| Compound | Symmetry | System | Theory | Remark | E_form [eV] |
|---|---|---|---|---|---|
| calcite-type manganese carbonate | - | neutral interstitial F (F(i)), 40-atom cell, from the pure elements | r²SCAN | - | -0.75 |
| Sn2GeSiO8 | #47 | neutral Ge-on-Sn antisite defect (Ge(Sn)) (site 1 of 2), 24-atom cell, from the pure elements | MACE-MPA-0 (machine-learned potential) | - | 0.03 |
| In2Al4N5P | #156 | neutral missing Al atom (v(Al)) (site 4 of 4), 36-atom cell, from the pure elements | PET-OMat-S (machine-learned potential) | - | 1.97 |
| Ga3Al3P2As4 | #156 | neutral missing P atom (v(P)) (next to 1 Al and 3 Ga), 36-atom cell, from the pure elements | PET-OMat-S (machine-learned potential) | - | 3.27 |
| Th2Co17 | R-3m | neutral Co vacancy (site 3 of 4), 38-atom cell, Co-rich | GGA-PBEsol | - | 1.71 |
| La3Al3N2O6 | #8 | neutral missing Al atom (v(Al)) (3-fold site), 28-atom cell, from the pure elements | PBE+D3 | doubtful: it includes the strain energy of another functional's geometry | 8.14 |
| C15 SrPt2 | - | neutral missing Pt atom (v(Pt)), 24-atom cell, Pt-rich | optB88-vdW | doubtful: it includes the strain energy of another functional's geometry | 2.32 |
| GeSb2Se4 | R-3m | neutral Ge vacancy, 28-atom cell, from the pure elements | GGA-PBEsol | doubtful | 1.03 |
| CuAu-ordered GaP0.5As0.5 | - | neutral missing As atom (v(As)), 32-atom cell, from the pure elements | GGA-PBEsol | - | 3.10 |
| Al2CTe | #160 | neutral missing C atom (v(C)), 28-atom cell, from the pure elements | PET-OMat-S (machine-learned potential) | - | 0.67 |
| Ga2Al2PAs3 | #1 | neutral Ga-on-As antisite defect (Ga(As)) (site 3 of 3), 32-atom cell, from the pure elements | PET-OMat-S (machine-learned potential) | - | 2.72 |
| HfSnSe4 | #164 | neutral Hf-on-Sn antisite defect (Hf(Sn)), 24-atom cell, from the pure elements | GGA-PBE | doubtful: it includes the strain energy of another functional's geometry | -2.81 |